Calculated properties

| Crystal | Space group | Theory | Lowest optical phonon at the zone centre (negative if imaginary) [cm⁻¹] |
|---|---|---|---|
| MgZr3Pt2PdAl2 | Amm2 | PBEsol | 100.7 |